Al₂CGa in R3̄m, #166; DFT-r2SCAN; root-mean-square Fermi velocity: 11.74 10⁵ m/s; plasma frequency along a: 6.12 eV; plasma frequency along b: 6.12 eV; plasma frequency along c: 1.23 eV
Sn₃Ti₅ in P6₃/mcm, #193; DFT-r2SCAN; root-mean-square Fermi velocity: 2.20 10⁵ m/s; plasma frequency along a: 1.77 eV; plasma frequency along b: 1.77 eV; plasma frequency along c: 2.58 eV
CaN₄ in I4/mmm, #139; DFT-r2SCAN; root-mean-square Fermi velocity: 3.71 10⁵ m/s
Ba₄Nb₃O₁₂Sc in Im3̄m, #229; DFT-r2SCAN; root-mean-square Fermi velocity: 4.31 10⁵ m/s; plasma frequency along a: 3.05 eV; plasma frequency along b: 3.05 eV; plasma frequency along c: 3.05 eV
BiF₆InRb in F4̄3m, #216; DFT-r2SCAN; root-mean-square Fermi velocity: 3.97 10⁵ m/s; plasma frequency along a: 2.41 eV; plasma frequency along b: 2.41 eV; plasma frequency along c: 2.41 eV
Cu₂Ti in P6/mmm, #191; DFT-r2SCAN; root-mean-square Fermi velocity: 4.68 10⁵ m/s; plasma frequency along a: 4.59 eV; plasma frequency along b: 4.59 eV; plasma frequency along c: 6.22 eV
F₆HgLiRb₂ in Fm3̄m, #225; DFT-r2SCAN; root-mean-square Fermi velocity: 1.18 10⁵ m/s; plasma frequency along a: 1.04 eV; plasma frequency along b: 1.04 eV; plasma frequency along c: 1.04 eV